Relaxed structures from a DFT study of the reaction O-H* + O-Zn(OH)* → (O)2Zn* + H2O (condensation; following O-H* + ZnMe2 → O-ZnMe* + CH4 and then O-ZnMe* + H2O → O-Zn(OH)* + CH4; the grafted Zn is bonded to one O and two OH of the surface) on hydroxylated α-Al2O3(0001), with 15.3 bridging OH per nm²

They can include metastable forms, forms that only their symmetry keeps from distorting, and reference structures, such as a clean host or a free molecule. Many lattices were held, and may come from another functional. Learned potentials proposed many of the starting structures, and made any amorphous part.

A slab (49 Al, 1 C, 23 H, 84 O and 1 Zn atoms), relaxed in r2SCAN+rVV10 with the first 35 atoms held:
158
Lattice="12.5758 0 0 -6.2879 10.891 0 0 0 22.5" pbc="T T F"
Al 0.001 0 6
Al 8.085 1.556 6
Al 3.594 3.112 6
Al -0.897 4.668 6
Al 7.187 6.224 6
Al 2.696 7.78 6
Al -1.796 9.335 6
O 11.002 0.59 6.137
O 1.299 1.069 6.137
O 3.871 1.453 6.137
O 6.511 2.146 6.137
O 9.383 2.625 6.137
O -0.621 3.009 6.137
O 2.019 3.702 6.137
O 4.892 4.181 6.137
O 7.464 4.565 6.137
O -2.472 5.258 6.137
O 0.401 5.737 6.137
O 2.972 6.121 6.137
O 5.612 6.814 6.137
O -4.091 7.293 6.137
O -1.519 7.677 6.137
O 1.121 8.369 6.137
O 3.994 8.848 6.137
O 6.565 9.233 6.137
O -3.37 9.925 6.137
O -0.498 10.404 6.137
O 2.074 10.789 6.137
Al 5.391 1.038 7.002
Al 0.899 2.594 7.002
Al 8.984 4.149 7.002
Al 4.492 5.705 7.002
Al 0.001 7.261 7.002
Al -4.49 8.817 7.002
Al 3.594 10.373 7.002
Al 2.695 0.52 7.278
Al 10.781 2.076 7.28
Al 6.289 3.631 7.279
Al 1.796 5.186 7.279
Al -2.694 6.74 7.278
Al 5.391 8.299 7.28
Al 0.9 9.855 7.278
O 4.28 0.066 8.282
O 6.789 0.556 8.28
O 9.6 0.931 8.277
O -0.213 1.622 8.277
O 2.298 2.114 8.273
O 5.109 2.486 8.278
O 7.867 3.176 8.279
O 10.378 3.671 8.274
O 0.615 4.047 8.279
O 3.378 4.735 8.279
O 5.887 5.226 8.276
O 8.698 5.599 8.276
O -1.117 6.293 8.276
O 1.398 6.786 8.276
O 4.207 7.154 8.279
O 6.97 7.847 8.277
O -3.093 8.337 8.277
O -0.283 8.712 8.281
O 2.48 9.402 8.28
O 4.994 9.896 8.278
O -4.771 10.267 8.276
Al 8.09 1.556 9.149
Al 3.595 3.108 9.144
Al 7.186 6.221 9.148
Al 2.696 7.779 9.149
Al -1.799 9.333 9.147
Al 0.007 0.003 9.151
Al -0.906 4.668 9.163
Al 5.392 1.033 9.608
Al 0.894 2.598 9.609
Al 8.981 4.149 9.61
Al 4.488 5.705 9.608
Al -0.007 7.268 9.597
Al -4.493 8.818 9.605
Al 3.603 10.376 9.606
O 8.368 0.121 10.456
O 11.193 0.484 10.465
O 1.121 0.969 10.461
O 3.874 1.672 10.461
O 6.696 2.025 10.467
O 9.194 2.519 10.463
O -0.624 3.236 10.451
O 2.215 3.588 10.455
O 4.706 4.074 10.466
O 7.454 4.785 10.456
O -2.287 5.137 10.465
O 0.198 5.655 10.45
O 2.966 6.338 10.468
O 5.796 6.703 10.46
O 8.29 7.182 10.453
O -1.524 7.895 10.47
O 1.308 8.254 10.469
O 3.819 8.74 10.458
O 6.573 9.465 10.459
O -3.181 9.815 10.459
O -0.675 10.287 10.475
Al 2.702 0.517 11.388
Al 10.784 2.088 11.387
Al 6.293 3.625 11.385
Al 1.752 5.178 11.357
Al -2.723 6.715 11.371
Al 5.414 8.311 11.386
Al 0.924 9.849 11.365
Al -0.014 0.042 11.722
Al 8.065 1.571 11.718
Al 3.579 3.13 11.705
Al 7.145 6.24 11.718
Al 2.731 7.79 11.717
Al -1.818 9.339 11.708
Al -0.874 4.687 11.759
O 6.946 0.413 12.606
H 4.836 0.589 12.643
O 9.605 1.103 12.566
O -0.416 1.565 12.617
O 2.471 2.005 12.616
O 5.114 2.652 12.563
O 7.657 3.089 12.624
O -2.035 3.56 12.612
H 8.412 3.704 12.648
O 0.649 4.296 12.578
O 3.178 4.667 12.623
O 6.027 5.103 12.605
O 8.676 5.75 12.55
O -1.404 6.199 12.64
O 4.26 7.318 12.551
O 6.777 7.772 12.616
O -2.971 8.225 12.576
H 7.546 8.37 12.631
O -0.27 8.816 12.604
O 2.285 9.314 12.605
O 5.151 9.79 12.6
H 3.032 9.939 12.644
O -4.762 10.453 12.569
O -2.201 10.857 12.626
H 0.309 2.219 12.652
H 3.922 5.3 12.667
O 1.637 6.689 12.672
H -0.807 6.95 12.722
H 0.836 7.223 12.77
H 7.371 0.141 13.425
H 2.879 1.715 13.437
H -1.622 3.287 13.438
H 6.424 4.829 13.437
H 5.529 9.503 13.435
H 9.775 1.375 13.468
H 5.286 2.907 13.47
H 8.893 5.953 13.46
H 4.383 7.526 13.477
H -2.69 7.978 13.46
H -0.16 9.217 13.471
H -4.615 10.733 13.473
Zn 1.582 4.865 14.089
C 2.018 5.057 15.951
H 2.569 5.99 16.111
H 2.655 4.236 16.295
H 1.135 5.079 16.596

A slab (49 Al, 1 C, 23 H, 84 O and 1 Zn atoms), relaxed in r2SCAN+rVV10 with the first 35 atoms held:
158
Lattice="12.5758 0 0 -6.2879 10.891 0 0 0 22.5" pbc="T T F"
Al 0.001 0 6
Al 8.085 1.556 6
Al 3.594 3.112 6
Al -0.897 4.668 6
Al 7.187 6.224 6
Al 2.696 7.78 6
Al -1.796 9.335 6
O 11.002 0.59 6.137
O 1.299 1.069 6.137
O 3.871 1.453 6.137
O 6.511 2.146 6.137
O 9.383 2.625 6.137
O -0.621 3.009 6.137
O 2.019 3.702 6.137
O 4.892 4.181 6.137
O 7.464 4.565 6.137
O -2.472 5.258 6.137
O 0.401 5.737 6.137
O 2.972 6.121 6.137
O 5.612 6.814 6.137
O -4.091 7.293 6.137
O -1.519 7.677 6.137
O 1.121 8.369 6.137
O 3.994 8.848 6.137
O 6.565 9.233 6.137
O -3.37 9.925 6.137
O -0.498 10.404 6.137
O 2.074 10.789 6.137
Al 5.391 1.038 7.002
Al 0.899 2.594 7.002
Al 8.984 4.149 7.002
Al 4.492 5.705 7.002
Al 0.001 7.261 7.002
Al -4.49 8.817 7.002
Al 3.594 10.373 7.002
Al 2.695 0.519 7.277
Al 10.78 2.076 7.28
Al 6.291 3.632 7.278
Al 1.795 5.188 7.279
Al -2.693 6.741 7.279
Al 5.39 8.298 7.28
Al 0.9 9.854 7.278
O 4.276 0.068 8.281
O 6.788 0.56 8.276
O 9.599 0.931 8.277
O -0.212 1.62 8.276
O 2.298 2.114 8.275
O 5.107 2.488 8.278
O 7.868 3.179 8.278
O 10.38 3.671 8.274
O 0.618 4.043 8.28
O 3.378 4.736 8.279
O 5.889 5.228 8.277
O 8.7 5.6 8.276
O -1.115 6.291 8.277
O 1.399 6.783 8.275
O 4.208 7.155 8.281
O 6.97 7.847 8.281
O -3.094 8.34 8.276
O -0.282 8.713 8.275
O 2.481 9.401 8.279
O 4.992 9.892 8.277
O -4.773 10.269 8.279
Al 0 -0.001 9.147
Al 8.089 1.557 9.148
Al 3.593 3.114 9.134
Al -1.793 9.332 9.147
Al -0.902 4.668 9.164
Al 7.189 6.222 9.151
Al 2.693 7.777 9.153
Al 5.395 1.035 9.603
Al 0.895 2.603 9.607
Al 8.988 4.153 9.607
Al 4.488 5.712 9.611
Al -0.003 7.262 9.606
Al -4.494 8.814 9.606
Al 3.591 10.37 9.608
O -0.631 3.223 10.447
O 0.206 5.633 10.448
O 8.359 0.12 10.459
O 11.189 0.476 10.46
O 1.119 0.977 10.468
O 3.872 1.675 10.463
O 6.697 2.034 10.462
O 9.192 2.517 10.457
O 2.224 3.583 10.468
O 4.718 4.078 10.461
O 7.466 4.792 10.458
O -2.282 5.138 10.467
O 2.967 6.336 10.472
O 5.799 6.703 10.468
O 8.3 7.186 10.462
O -1.522 7.905 10.457
O 1.309 8.261 10.457
O 3.811 8.741 10.467
O 6.57 9.463 10.464
O -3.188 9.813 10.461
O -0.686 10.299 10.462
Al 2.695 0.511 11.358
Al 10.771 2.077 11.375
Al 6.313 3.635 11.382
Al 1.757 5.181 11.391
Al -2.684 6.728 11.382
Al 5.397 8.3 11.39
Al 0.901 9.848 11.383
Al 12.554 0.029 11.716
Al 8.063 1.571 11.715
Al 3.619 3.132 11.678
Al 7.17 6.248 11.72
Al 2.682 7.797 11.722
Al -1.822 9.35 11.716
Al -0.876 4.673 11.758
O 4.073 0.003 12.611
O 6.935 0.442 12.602
H 4.855 0.585 12.613
O 9.602 1.094 12.559
O -0.432 1.552 12.612
H 0.263 2.23 12.572
O 5.137 2.659 12.556
O 7.674 3.098 12.619
O -2.045 3.552 12.605
H 8.437 3.703 12.642
O 0.649 4.234 12.569
O 3.181 4.633 12.641
O 6.047 5.11 12.609
O 8.708 5.766 12.561
O -1.326 6.215 12.614
O 1.53 6.686 12.566
H -0.565 6.821 12.639
O 4.221 7.32 12.573
O 6.77 7.77 12.624
O -2.95 8.225 12.601
H 7.535 8.372 12.649
O -0.282 8.889 12.566
O 2.272 9.32 12.623
O 5.153 9.783 12.61
H 3.02 9.944 12.647
O -4.758 10.478 12.567
O 2.515 2.038 12.694
H 3.912 5.276 12.73
H 7.326 0.161 13.434
H 3.057 1.604 13.367
H -1.658 3.282 13.444
H 6.458 4.826 13.431
H -2.558 7.936 13.43
H 5.553 9.497 13.437
H 9.773 1.363 13.462
H 5.301 2.917 13.464
H 8.891 6.006 13.47
H 1.696 6.448 13.48
H 4.373 7.594 13.479
H -0.119 9.148 13.473
H -4.615 10.758 13.472
Zn 1.696 3.723 13.996
C 2.194 3.367 15.822
H 3.021 2.649 15.864
H 2.529 4.275 16.332
H 1.369 2.95 16.406

A slab (49 Al, 1 C, 23 H, 84 O and 1 Zn atoms), relaxed in r2SCAN+rVV10 with the first 35 atoms held:
158
Lattice="12.5758 0 0 -6.2879 10.891 0 0 0 22.5" pbc="T T F"
Al 0.001 0 6
Al 8.085 1.556 6
Al 3.594 3.112 6
Al -0.897 4.668 6
Al 7.187 6.224 6
Al 2.696 7.78 6
Al -1.796 9.335 6
O 11.002 0.59 6.137
O 1.299 1.069 6.137
O 3.871 1.453 6.137
O 6.511 2.146 6.137
O 9.383 2.625 6.137
O -0.621 3.009 6.137
O 2.019 3.702 6.137
O 4.892 4.181 6.137
O 7.464 4.565 6.137
O -2.472 5.258 6.137
O 0.401 5.737 6.137
O 2.972 6.121 6.137
O 5.612 6.814 6.137
O -4.091 7.293 6.137
O -1.519 7.677 6.137
O 1.121 8.369 6.137
O 3.994 8.848 6.137
O 6.565 9.233 6.137
O -3.37 9.925 6.137
O -0.498 10.404 6.137
O 2.074 10.789 6.137
Al 5.391 1.038 7.002
Al 0.899 2.594 7.002
Al 8.984 4.149 7.002
Al 4.492 5.705 7.002
Al 0.001 7.261 7.002
Al -4.491 8.817 7.002
Al 3.594 10.373 7.002
Al 2.695 0.517 7.279
Al 10.779 2.074 7.279
Al 6.29 3.63 7.278
Al 1.796 5.19 7.278
Al -2.693 6.743 7.278
Al 5.389 8.297 7.279
Al 0.9 9.854 7.279
O 4.272 0.07 8.283
O 6.785 0.56 8.277
O 9.6 0.932 8.277
O -0.215 1.621 8.281
O 2.294 2.115 8.283
O 5.104 2.488 8.28
O 7.871 3.176 8.279
O 10.384 3.667 8.279
O 0.615 4.039 8.278
O 3.378 4.732 8.275
O 5.892 5.224 8.275
O 8.703 5.596 8.277
O -1.117 6.292 8.274
O 1.398 6.784 8.274
O 4.212 7.156 8.273
O 6.973 7.843 8.279
O -3.095 8.34 8.275
O -0.287 8.715 8.273
O 2.482 9.404 8.276
O 4.991 9.893 8.275
O -4.776 10.268 8.279
Al 3.593 3.115 9.142
Al -0.899 4.671 9.148
Al 7.194 6.218 9.15
Al 6.285 10.886 9.147
Al 8.087 1.552 9.151
Al 2.699 7.784 9.162
Al -1.797 9.334 9.152
Al 5.385 1.039 9.608
Al 0.895 2.593 9.603
Al 8.987 4.144 9.61
Al 4.499 5.71 9.596
Al -0.003 7.271 9.605
Al -4.495 8.809 9.607
Al 3.586 10.364 9.611
O 0.202 5.619 10.435
O 2.985 6.349 10.432
O 1.305 8.27 10.444
O 8.356 0.124 10.457
O 11.184 0.469 10.466
O 1.101 0.962 10.472
O 3.854 1.686 10.469
O 6.691 2.036 10.464
O 9.2 2.516 10.468
O -0.611 3.215 10.481
O 2.196 3.606 10.476
O 4.707 4.077 10.46
O 7.468 4.784 10.46
O -2.28 5.131 10.467
O 5.806 6.691 10.459
O 8.308 7.181 10.464
O -1.523 7.905 10.456
O 3.8 8.739 10.468
O 6.556 9.443 10.458
O -3.191 9.812 10.464
O -0.695 10.304 10.465
Al 1.795 5.261 11.337
Al 2.682 0.514 11.368
Al 10.782 2.061 11.395
Al 6.296 3.627 11.385
Al -2.672 6.734 11.385
Al 5.374 8.269 11.384
Al 0.898 9.853 11.382
Al 8.062 1.572 11.72
Al 3.585 3.148 11.697
Al -0.894 4.667 11.721
Al 7.181 6.236 11.716
Al -1.824 9.366 11.726
Al 6.242 10.857 11.711
Al 2.634 7.777 11.764
O -4.769 10.444 12.548
O 4.035 0.015 12.616
O 6.928 0.45 12.597
H 4.798 0.621 12.648
O 9.602 1.096 12.564
O 2.378 2.07 12.61
O 5.099 2.654 12.567
O 7.661 3.095 12.624
O -2.006 3.537 12.617
H 8.411 3.716 12.647
O 0.668 4.292 12.646
O 3.199 4.666 12.625
O 6.049 5.105 12.601
H 3.944 5.298 12.629
O 8.725 5.761 12.563
O -1.282 6.202 12.603
O 1.534 6.644 12.557
H -0.497 6.787 12.601
O 4.215 7.296 12.551
O 6.767 7.751 12.622
O -2.929 8.216 12.616
H 7.522 8.363 12.636
O -0.281 8.898 12.552
O 2.26 9.326 12.627
O 5.125 9.737 12.603
H 3.022 9.931 12.644
O -0.454 1.458 12.665
H 0.394 1.909 12.742
H 1.079 3.415 12.699
H 7.299 0.157 13.434
H 6.434 4.826 13.437
H -2.508 7.922 13.43
H 5.496 9.459 13.444
H 9.769 1.339 13.475
H 2.746 1.785 13.454
H 5.258 2.927 13.472
H -1.627 3.286 13.463
H 8.886 6.019 13.471
H 4.375 7.509 13.471
H -0.059 9.047 13.47
H -4.559 10.573 13.473
Zn 1.71 5.6 14.084
C 1.846 5.098 15.934
H 2.045 4.023 16.01
H 2.66 5.619 16.446
H 0.925 5.302 16.488

A slab (49 Al, 21 H, 85 O and 1 Zn atoms), relaxed in r2SCAN+rVV10 with the first 35 atoms held:
156
Lattice="12.5758 0 0 -6.2879 10.891 0 0 0 22.5" pbc="T T F"
Al 0.001 0 6
Al 8.085 1.556 6
Al 3.594 3.112 6
Al -0.897 4.668 6
Al 7.187 6.224 6
Al 2.696 7.78 6
Al -1.796 9.335 6
O 11.002 0.59 6.137
O 1.299 1.069 6.137
O 3.871 1.453 6.137
O 6.511 2.146 6.137
O 9.383 2.625 6.137
O -0.621 3.009 6.137
O 2.019 3.702 6.137
O 4.892 4.181 6.137
O 7.464 4.565 6.137
O -2.472 5.258 6.137
O 0.401 5.737 6.137
O 2.972 6.121 6.137
O 5.612 6.814 6.137
O -4.091 7.293 6.137
O -1.519 7.677 6.137
O 1.121 8.369 6.137
O 3.994 8.848 6.137
O 6.565 9.233 6.137
O -3.37 9.925 6.137
O -0.498 10.404 6.137
O 2.074 10.789 6.137
Al 5.391 1.038 7.002
Al 0.899 2.594 7.002
Al 8.984 4.149 7.002
Al 4.492 5.705 7.002
Al 0.001 7.261 7.002
Al -4.491 8.817 7.002
Al 3.594 10.373 7.002
Al 2.695 0.517 7.279
Al 10.779 2.073 7.279
Al 6.291 3.63 7.277
Al 1.796 5.19 7.277
Al -2.693 6.743 7.278
Al 5.39 8.297 7.279
Al 0.899 9.854 7.279
O 4.272 0.07 8.282
O 6.785 0.56 8.277
O 9.599 0.932 8.277
O -0.215 1.621 8.281
O 2.294 2.115 8.282
O 5.104 2.487 8.28
O 7.871 3.176 8.279
O 10.384 3.667 8.279
O 0.614 4.04 8.278
O 3.378 4.732 8.275
O 5.892 5.224 8.275
O 8.704 5.596 8.277
O -1.117 6.292 8.274
O 1.398 6.784 8.275
O 4.212 7.156 8.273
O 6.974 7.843 8.279
O -3.095 8.34 8.276
O -0.286 8.715 8.274
O 2.481 9.403 8.277
O 4.991 9.892 8.275
O -4.776 10.268 8.279
Al 3.594 3.115 9.14
Al -0.9 4.67 9.148
Al 6.285 10.886 9.147
Al 8.087 1.552 9.151
Al 7.194 6.218 9.15
Al 2.699 7.784 9.163
Al -1.797 9.334 9.152
Al 5.385 1.039 9.609
Al 0.894 2.591 9.603
Al 8.986 4.144 9.611
Al 4.5 5.71 9.595
Al -0.004 7.272 9.604
Al -4.494 8.809 9.608
Al 3.586 10.364 9.611
O 0.202 5.622 10.434
O 2.985 6.349 10.432
O 1.304 8.267 10.449
O 8.356 0.123 10.458
O 11.184 0.469 10.466
O 1.102 0.962 10.473
O 3.853 1.685 10.469
O 6.692 2.035 10.464
O 9.201 2.516 10.468
O -0.61 3.216 10.48
O 2.198 3.607 10.472
O 4.706 4.076 10.459
O 7.467 4.784 10.46
O -2.279 5.132 10.467
O 5.807 6.692 10.458
O 8.308 7.181 10.464
O -1.522 7.905 10.456
O 3.8 8.738 10.468
O 6.557 9.444 10.458
O -3.192 9.812 10.464
O -0.694 10.303 10.464
Al 1.794 5.259 11.323
Al 2.681 0.513 11.374
Al 10.783 2.061 11.397
Al 6.297 3.626 11.388
Al -2.671 6.733 11.386
Al 5.375 8.269 11.385
Al 0.898 9.852 11.384
Al 8.063 1.573 11.72
Al 3.587 3.142 11.695
Al -0.893 4.667 11.722
Al 7.181 6.236 11.716
Al -1.824 9.366 11.725
Al 6.243 10.857 11.712
Al 2.637 7.779 11.766
O 4.035 0.013 12.616
O 6.929 0.45 12.597
O 9.602 1.097 12.564
O 2.374 2.073 12.607
O 5.099 2.654 12.566
O 7.661 3.095 12.623
O -2.002 3.537 12.619
O 0.677 4.287 12.635
O 3.209 4.667 12.622
O 6.044 5.107 12.596
H 3.965 5.288 12.62
O 8.725 5.759 12.563
O -1.281 6.201 12.604
O 1.537 6.641 12.565
H -0.499 6.788 12.609
O 4.216 7.296 12.553
O 6.767 7.75 12.621
O -2.929 8.215 12.614
H 7.522 8.363 12.638
O -0.282 8.897 12.556
O 2.26 9.326 12.629
O 5.124 9.736 12.601
H 3.022 9.931 12.646
O -4.77 10.445 12.552
H 4.794 0.623 12.65
O -0.458 1.455 12.666
H 1.08 3.405 12.678
H 8.408 3.718 12.65
H 0.387 1.908 12.762
H 7.301 0.162 13.435
H 6.406 4.836 13.445
H -2.513 7.925 13.431
H 5.491 9.464 13.446
H 9.77 1.339 13.475
H 2.718 1.821 13.472
H 5.251 2.914 13.476
H -1.624 3.288 13.467
H 8.884 6.015 13.472
H 4.385 7.503 13.473
H -0.073 9.075 13.472
H -4.565 10.585 13.476
Zn 1.788 5.555 14.04
O 2.039 4.883 15.686
H 1.639 5.404 16.386

A slab (49 Al, 21 H, 85 O and 1 Zn atoms), relaxed in r2SCAN+rVV10 with the first 35 atoms held:
156
Lattice="12.5758 0 0 -6.2879 10.891 0 0 0 22.5" pbc="T T F"
Al 0.001 0 6
Al 8.085 1.556 6
Al 3.594 3.112 6
Al -0.897 4.668 6
Al 7.187 6.224 6
Al 2.696 7.78 6
Al -1.796 9.335 6
O 11.002 0.59 6.137
O 1.299 1.069 6.137
O 3.871 1.453 6.137
O 6.511 2.146 6.137
O 9.383 2.625 6.137
O -0.621 3.009 6.137
O 2.019 3.702 6.137
O 4.892 4.181 6.137
O 7.464 4.565 6.137
O -2.472 5.258 6.137
O 0.401 5.737 6.137
O 2.972 6.121 6.137
O 5.612 6.814 6.137
O -4.091 7.293 6.137
O -1.519 7.677 6.137
O 1.121 8.369 6.137
O 3.994 8.848 6.137
O 6.565 9.233 6.137
O -3.37 9.925 6.137
O -0.498 10.404 6.137
O 2.074 10.789 6.137
Al 5.391 1.038 7.002
Al 0.899 2.594 7.002
Al 8.984 4.149 7.002
Al 4.492 5.705 7.002
Al 0.001 7.261 7.002
Al -4.491 8.817 7.002
Al 3.594 10.373 7.002
Al 2.695 0.517 7.279
Al 10.779 2.074 7.28
Al 6.29 3.63 7.278
Al 1.796 5.19 7.277
Al -2.694 6.743 7.278
Al 5.39 8.297 7.279
Al 0.9 9.854 7.28
O 4.272 0.07 8.282
O 6.785 0.56 8.277
O 9.599 0.932 8.277
O -0.215 1.621 8.281
O 2.294 2.115 8.282
O 5.104 2.487 8.28
O 7.871 3.176 8.279
O 10.384 3.667 8.279
O 0.614 4.04 8.278
O 3.378 4.732 8.275
O 5.892 5.224 8.275
O 8.704 5.596 8.277
O -1.117 6.292 8.274
O 1.398 6.784 8.275
O 4.212 7.156 8.273
O 6.974 7.843 8.279
O -3.095 8.34 8.275
O -0.287 8.715 8.274
O 2.481 9.403 8.277
O 4.991 9.892 8.275
O -4.776 10.268 8.279
Al 3.593 3.115 9.141
Al -0.9 4.671 9.148
Al 6.285 10.886 9.147
Al 8.087 1.552 9.151
Al 7.194 6.218 9.15
Al 2.699 7.784 9.163
Al -1.798 9.335 9.152
Al 5.385 1.04 9.609
Al 0.894 2.591 9.603
Al 8.987 4.144 9.611
Al 4.501 5.71 9.595
Al -0.004 7.273 9.604
Al -4.494 8.809 9.608
Al 3.586 10.364 9.611
O 0.202 5.622 10.434
O 2.985 6.349 10.432
O 1.304 8.267 10.449
O 8.357 0.124 10.458
O 11.184 0.469 10.466
O 1.102 0.962 10.472
O 3.852 1.685 10.469
O 6.692 2.036 10.463
O 9.202 2.517 10.468
O -0.61 3.216 10.48
O 2.198 3.607 10.472
O 4.706 4.076 10.459
O 7.467 4.784 10.46
O -2.278 5.132 10.467
O 5.807 6.692 10.458
O 8.309 7.18 10.464
O -1.522 7.905 10.456
O 3.8 8.738 10.468
O 6.556 9.443 10.458
O -3.192 9.812 10.464
O -0.694 10.304 10.464
Al 1.794 5.259 11.322
Al 2.681 0.513 11.374
Al 10.783 2.061 11.397
Al 6.297 3.627 11.388
Al -2.671 6.734 11.387
Al 5.375 8.268 11.386
Al 0.898 9.853 11.384
Al 8.063 1.573 11.72
Al 3.587 3.142 11.696
Al -0.892 4.667 11.722
Al 7.181 6.236 11.717
Al -1.824 9.366 11.724
Al 6.243 10.856 11.712
Al 2.637 7.779 11.766
O 4.035 0.014 12.615
O 6.929 0.45 12.597
H 4.793 0.625 12.649
O 9.602 1.098 12.564
O 2.374 2.074 12.608
O 5.101 2.653 12.565
O 7.661 3.095 12.622
O -2 3.537 12.62
H 8.408 3.719 12.65
O 0.678 4.287 12.634
O 3.209 4.668 12.621
O 6.044 5.107 12.596
H 3.966 5.287 12.619
O 8.726 5.759 12.562
O -1.281 6.2 12.605
O 1.537 6.641 12.564
H -0.498 6.787 12.613
O 4.216 7.296 12.553
O 6.767 7.75 12.621
O -2.929 8.216 12.614
H 7.522 8.363 12.639
O -0.283 8.898 12.555
O 2.26 9.326 12.628
O 5.123 9.737 12.6
H 3.022 9.931 12.646
O -4.77 10.445 12.551
O -0.456 1.456 12.664
H 1.079 3.406 12.681
H 0.391 1.906 12.753
H 7.301 0.165 13.437
H 6.4 4.836 13.446
H -2.517 7.928 13.434
H 5.489 9.465 13.446
H 9.77 1.339 13.476
H 2.715 1.823 13.473
H 5.258 2.902 13.477
H -1.618 3.288 13.466
H 8.888 6.007 13.473
H 4.385 7.5 13.474
H -0.078 9.088 13.471
H -4.564 10.582 13.476
Zn 1.79 5.554 14.039
O 2.043 4.878 15.683
H 1.671 5.413 16.388

A slab (49 Al, 21 H, 85 O and 1 Zn atoms), relaxed in r2SCAN+rVV10 with the first 35 atoms held:
156
Lattice="12.5758 0 0 -6.2879 10.891 0 0 0 22.5" pbc="T T F"
Al 0.001 0 6
Al 8.085 1.556 6
Al 3.594 3.112 6
Al -0.897 4.668 6
Al 7.187 6.224 6
Al 2.696 7.78 6
Al -1.796 9.335 6
O 11.002 0.59 6.137
O 1.299 1.069 6.137
O 3.871 1.453 6.137
O 6.511 2.146 6.137
O 9.383 2.625 6.137
O -0.621 3.009 6.137
O 2.019 3.702 6.137
O 4.892 4.181 6.137
O 7.464 4.565 6.137
O -2.472 5.258 6.137
O 0.401 5.737 6.137
O 2.972 6.121 6.137
O 5.612 6.814 6.137
O -4.091 7.293 6.137
O -1.519 7.677 6.137
O 1.121 8.369 6.137
O 3.994 8.848 6.137
O 6.565 9.233 6.137
O -3.37 9.925 6.137
O -0.498 10.404 6.137
O 2.074 10.789 6.137
Al 5.391 1.038 7.002
Al 0.899 2.594 7.002
Al 8.984 4.149 7.002
Al 4.492 5.705 7.002
Al 0.001 7.261 7.002
Al -4.49 8.817 7.002
Al 3.594 10.373 7.002
Al 2.696 0.52 7.277
Al 10.781 2.074 7.277
Al 6.288 3.632 7.278
Al 1.798 5.189 7.283
Al -2.693 6.742 7.278
Al 5.388 8.297 7.278
Al 0.9 9.853 7.279
O 4.275 0.068 8.28
O 6.786 0.559 8.276
O 9.601 0.932 8.273
O -0.213 1.622 8.275
O 2.296 2.117 8.279
O 5.104 2.486 8.278
O 7.87 3.178 8.279
O 10.382 3.671 8.276
O 0.615 4.045 8.279
O 3.376 4.735 8.275
O 5.891 5.224 8.272
O 8.701 5.599 8.278
O -1.117 6.292 8.284
O 1.393 6.781 8.284
O 4.208 7.155 8.276
O 6.975 7.845 8.278
O -3.09 8.336 8.28
O -0.287 8.711 8.277
O 2.481 9.401 8.277
O 4.994 9.893 8.272
O -4.772 10.267 8.277
Al 0.001 0.001 9.142
Al 8.088 1.553 9.145
Al 3.591 3.12 9.15
Al -0.897 4.672 9.144
Al 7.185 6.218 9.143
Al -1.79 9.335 9.144
Al 2.695 7.775 9.168
Al 5.385 1.043 9.605
Al 0.91 2.603 9.608
Al 8.982 4.147 9.605
Al 4.479 5.709 9.611
Al 0.007 7.255 9.624
Al -4.494 8.813 9.601
Al 3.592 10.362 9.6
O 8.367 0.133 10.447
O 4.715 4.071 10.448
O 11.187 0.464 10.457
O 1.107 0.961 10.463
O 3.86 1.679 10.463
O 6.696 2.034 10.463
O 9.2 2.518 10.46
O -0.625 3.203 10.451
O 2.198 3.601 10.482
O 7.47 4.787 10.464
O -2.294 5.131 10.475
O 0.193 5.624 10.487
O 2.971 6.351 10.456
O 5.806 6.696 10.451
O 8.305 7.187 10.464
O -1.511 7.892 10.491
O 1.296 8.284 10.457
O 3.809 8.742 10.46
O 6.563 9.448 10.452
O -3.186 9.808 10.457
O -0.687 10.303 10.463
Al 2.687 0.52 11.369
Al 10.779 2.045 11.373
Al 6.289 3.627 11.384
Al -2.705 6.735 11.381
Al 5.389 8.284 11.384
Al 0.922 9.873 11.361
Al 1.806 5.256 11.498
Al 8.069 1.588 11.712
Al 3.58 3.148 11.699
Al -0.879 4.607 11.686
Al 7.154 6.234 11.704
Al -1.836 9.358 11.704
Al 6.259 10.868 11.706
Al 2.684 7.791 11.753
O 4.255 7.315 12.535
O -4.758 10.432 12.543
O 4.053 0.006 12.608
O 6.961 0.454 12.612
H 4.789 0.645 12.625
O 9.607 1.092 12.557
O -0.428 1.49 12.629
H 0.403 1.984 12.619
O 2.397 2.04 12.61
O 5.108 2.635 12.555
O 7.663 3.099 12.624
O -2.015 3.516 12.615
O 3.194 4.624 12.625
O 6.042 5.1 12.602
O 8.679 5.807 12.629
O -1.344 6.115 12.618
O 1.631 6.695 12.616
O 6.781 7.763 12.612
O -2.889 8.206 12.642
H 7.535 8.378 12.618
O -0.284 8.986 12.636
O 2.283 9.347 12.607
O 5.138 9.759 12.598
H 3.043 9.955 12.628
H 8.41 3.72 12.674
O 0.619 4.319 12.65
H 3.9 5.284 12.71
H 1.088 3.544 12.973
H 7.423 0.151 13.4
H 2.784 1.751 13.443
H -1.577 3.213 13.418
H 6.45 4.82 13.426
H -1.801 5.882 13.438
H -0.314 9.538 13.427
H 5.499 9.466 13.439
H 9.769 1.365 13.461
H 5.256 2.923 13.457
H 8.664 6.306 13.452
H 4.381 7.463 13.472
H -2.491 8.039 13.515
H -4.565 10.6 13.465
Zn 0.172 7.156 13.578
O -1.1 7.436 14.909
H -0.838 7.484 15.83
